{"compound": "Ga2AlSb3", "space_group": "I-4m2", "method": "r²SCAN + spin-orbit coupling", "remark": "The undoped crystal's own electrons and holes change the coefficient by 10 μV/K or more up to 10¹⁹ per cm³ at 900 K, and the second set's often at heavier doping and lower temperature too. Those values hang on the gap, and on giving electrons and holes the same relaxation time. r2SCAN usually makes a gap too narrow. HSE06 gives these bands a gap of 0.96 eV", "undoped Seebeck coefficient with scattering by density of states (300 K) [μV/K]": -1040}
{"compound": "single-layer SnO/1T-TaSe2 interface", "method": "r²SCAN+rVV10", "change of vacuum level on adding the sheet [eV]": -0.307}
{"compound": "Sr2ZnHfS5", "space_group": "Cmc21", "method": "r²SCAN + spin-orbit coupling", "undoped conductivity over relaxation time (600 K) [×10¹⁸ per Ω m s]": 1.1e-05}
{"compound": "La3IrPd2Sn3", "space_group": "P-62m", "method": "r²SCAN", "field gradient's asymmetry (La)": 0.14, "field gradient Vzz (Ir) [×10²¹ V/m²]": 3.31, "field gradient's asymmetry (Ir)": 0.00}
{"compound": "V3FeRu4", "space_group": "R-3m", "method": "r²SCAN + spin-orbit coupling", "orbital moments (spins along c, Fe) [μB]": 0.071, "orbital moments (spins along a, Fe) [μB]": 0.063}
{"compound": "Ag3Sn2Si3P6", "space_group": "I-43m", "system": "at 300 K", "method": "r²SCAN", "median speed (heat carriers) [km/s]": 2.1}
{"compound": "Hf2VAuN", "space_group": "P4/mmm", "system": "197Au Mössbauer spectrum", "method": "r²SCAN", "quadrupole splitting (Au) [mm/s]": -0.96, "field gradient Vzz (Au) [×10²¹ V/m²]": -9.02, "field gradient's asymmetry (Au)": 0.00}
{"compound": "Y6ZrO12", "space_group": "R-3", "method": "r²SCAN", "net magnetic moment [μB per atom]": 0.11}
{"compound": "FeRh3", "space_group": "Cmmm", "method": "r²SCAN + spin-orbit coupling", "orbital moments (spins along a, Fe) [μB]": 0.068, "orbital moments (spins along c, Fe) [μB]": 0.060}
{"compound": "Ba6AgP", "space_group": "P-31c", "method": "r²SCAN", "states at the Fermi level [per eV per atom]": 0.65}
{"compound": "R-phase bismuth ferrite", "method": "r²SCAN + spin-orbit coupling", "orbital moments (spins along c, Fe) [μB]": 0.018, "orbital moments (spins along a, Fe) [μB]": 0.018}
{"compound": "InCrSeF2", "space_group": "P4/mmm", "method": "r²SCAN", "Curie temperature [K]": 190, "mean field temperature [K]": 284, "Curie Weiss temperature [K]": 284, "magnon bandwidth [meV]": 70, "spin wave stiffness [meV Å²]": 126, "exchange stiffness [pJ/m]": 2.2}
{"compound": "In2SnO5", "space_group": "Cmcm", "system": "Sn vacancy (V_{Sn})", "method": "r²SCAN with HSE06 band edges", "transition level above valence band (+2/+1) [eV]": 0.68, "transition level below conduction band (+2/+1) [eV]": 2.24}
{"compound": "La4AuSe2S", "space_group": "P2/m", "method": "r²SCAN+rVV10", "field gradient Vzz (Au) [×10²¹ V/m²]": -23.4, "field gradient's asymmetry (Au)": 0.72, "quadrupole coupling size (Au) [MHz]": 309, "highest NQR line (Au) [MHz]": 167}
{"compound": "19H-silicon carbide", "space_group": "P3m1", "method": "r²SCAN", "electron Frohlich coupling": 0.386, "electron polaron binding [meV]": 47, "electron polaron mass [m_e]": 0.54}
{"compound": "Ti2CoIr2CuAl2", "space_group": "P-4m2", "method": "r²SCAN + spin-orbit coupling", "orbital moments (spins along c, Co) [μB]": 0.033, "orbital moments (spins along a, Co) [μB]": 0.033}
{"compound": "orthorhombic BaTiO3 (100)/Pb2ZrTiO6 (110) [perovskite (100)] heterostructure", "method": "r²SCAN+rVV10 with HSE06 band edges", "remark": "this method missed its lab check", "conduction offset (film less substrate) [eV]": -0.30}
{"compound": "Ga10Te55S35 glass (at.%)", "method": "r²SCAN with HSE06's shift", "theoretical Tauc gap [eV]": 0.778, "refractive index at 1550 nm": 3.631}
{"compound": "Ga2CrMoO6", "space_group": "C2/c", "method": "r²SCAN+U", "Neel temperature [K]": 16}
{"compound": "RbMnP2O7", "space_group": "P21/c", "method": "r²SCAN+U shifted to the HSE06 gap", "onset of direct absorption at 10 per μm [eV]": 4.81}
{"compound": "Ba4LaMn3O12", "space_group": "R-3m", "method": "r²SCAN", "Curie temperature [K]": 58, "mean field temperature [K]": 80, "Curie Weiss temperature [K]": 79, "magnon bandwidth [meV]": 26, "spin wave stiffness [meV Å²]": 67, "exchange stiffness [pJ/m]": 0.74}
{"compound": "CaTi2IrO8", "space_group": "Cmmm", "method": "r²SCAN", "field gradient Vzz (Ir) [×10²¹ V/m²]": -11.4, "field gradient's asymmetry (Ir)": 0.57, "quadrupole coupling size (Ir) [MHz]": 226, "highest NQR line (Ir) [MHz]": 119}
{"compound": "rhombohedral perovskite lanthanum aluminate", "system": "complex of an Al vacancy and O-site F (V_{Al}–F_{O})", "method": "r²SCAN", "remark": "the host may rearrange around F_O–v_Al(+1); the host may rearrange around F_O–v_Al(0); a level of F_O–v_Al may be missing", "metastable transition level above valence band (+1/0) [eV]": 0.40}
{"compound": "ordered W0.75Mo0.25SeS", "space_group": "P3m1", "system": "p-type carriers", "method": "HSE06 + spin-orbit coupling", "highest power factor over relaxation time (with a coefficient of at least 100 microvolt per K, 300 K) [×10¹⁰ W/(m K² s)]": 2.1, "highest power factor over relaxation time (with a coefficient of at least 100 microvolt per K, 600 K) [×10¹⁰ W/(m K² s)]": 5.4, "highest power factor over relaxation time (with a coefficient of at least 100 microvolt per K, 900 K) [×10¹⁰ W/(m K² s)]": 17}